At the r²SCAN level, Ca(Er) in erbium palladium silicide ErPd2Si2 (space group I4/mmm) (1 out of 5) shows a substitution energy of 0.03 eV.
According to PET-OMat-S (machine-learned potential), Sn substituting for In in Sc4InAlN6 (space group P3m1) (1 in 4) has a substitution energy of 0.32 eV.
According to HSE, Nb(Ti) in intermetallic TiTaSn4 (space group I4/mcm) (1 out of 4) has a substitution energy of 0.50 eV.
According to r²SCAN, Sn(Si) (site 2 of 3) in cobalt silicide CoSi4 (space group P3121) (1 out of 24) has a substitution energy of 0.81 eV.
At the HSE level, Ge substituting for Sb in Sr2Rh5Sb4 (space group Fmmm) (1 in 12) (remark: doubtful: it includes the strain energy of another functional's geometry) shows a substitution energy of -0.60 eV.
According to GGA-PBEsol, Ni substituting for Pd in LaYPd2 (space group P4/mmm) (1 in 16) has a substitution energy of 1.07 eV.
According to GGA-PBEsol, Sc substituting for Ti in Ti2GaC MAX phase (space group P63/mmc) (1 in 16) has a substitution energy of 0.66 eV.
At the TM level, Te(Se) (next to 3 W) in WTaS2Se2 (space group R3m) (1 out of 8) (remark: doubtful: it includes the strain energy of another functional's geometry) shows a substitution energy of 0.77 eV.
According to SevenNet-0 (machine-learned potential), Ag(Pd) in intermetallic BaPdZn2 (space group Cmcm) (1 out of 8) (remark: doubtful: it relaxed to a cell whose proportions differ from the given one's by over 8%) has a substitution energy of 0.97 eV.
At the GGA-PBEsol level, Ag(Ir) (site 1 of 2) in intermetallic RuIr2Co (space group I-4m2) (1 out of 16) (remark: doubtful) shows a substitution energy of 1.83 eV.
According to PBEsol+D3(BJ), Ca(K) in potassium copper bismuth sulfide KCuBi2S4 (space group P21) (1 out of 4) (remark: doubtful: it includes the strain energy of another functional's geometry) has a substitution energy of -1.07 eV.
According to PET-OMAD-S (machine-learned potential), Al(Zn) in antiperovskite ZnNi3C (1 out of 8) has a substitution energy of -0.74 eV.
According to r2SCAN+rVV10, Sb substituting for Si in Heusler MnCo2Si (space group Fm-3m) (1 in 8) has a substitution energy of 1.73 eV.
At the MACE-MPA-0+D3(BJ) (machine-learned potential) level, Br(O) (site 3 of 4) in strontium bismuth oxide SrBi2O4 (space group C2/m) (1 out of 16) shows a substitution energy of 1.33 eV.
At the r2SCAN+D3(BJ)-ATM level, P(Sn) (site 1 of 2) in intermetallic CsRbMgSn (space group Amm2) (1 out of 8) (remark: doubtful) shows a substitution energy of -0.43 eV.
According to GGA-PBEsol, Te substituting for Bi (next to 4 Bi and 4 La) in LaGaBi2 (space group P6/mmm) (1 in 24) has a substitution energy of -0.65 eV.
According to r²SCAN, In substituting for Al in Sr3Al2Sn4 (space group C2/m) (1 in 6) has a substitution energy of -0.09 eV.
According to r²SCAN, Cd(Al) in intermetallic WAl12 (space group Im-3) (1 out of 24) has a substitution energy of 0.87 eV.
According to HSE, Cd substituting for In in InPO4 (space group I41/amd) (1 in 6) (remark: doubtful: it includes the strain energy of another functional's geometry) has a substitution energy of 3.82 eV.
At the PET-OMat-S (machine-learned potential) level, Ni(Si) in dizirconium silicide (space group I4/mcm) (1 out of 8) shows a substitution energy of 1.77 eV.
At the N12 level, N substituting for C (site 2 of 2) in Zr5NbC6 (space group C2/m) (1 in 18) shows a substitution energy of -1.75 eV.
At the r2SCAN+rVV10 level, Co(Li) in lithium iodate (space group P3) (1 out of 6) (remark: doubtful: it includes the strain energy of another functional's geometry) shows a substitution energy of 3.70 eV.
At the WC level, In substituting for Zn in AuCu3Zn4 (space group P4/mmm) (1 in 16) (remark: doubtful: it includes the strain energy of another functional's geometry) shows a substitution energy of 0.68 eV.
At the PET-MAD-S 1.6 (machine-learned potential) level, Ta(Cu) (site 1 of 2) in famatinite (Cu3SbS4) (1 out of 12) shows a substitution energy of -0.71 eV.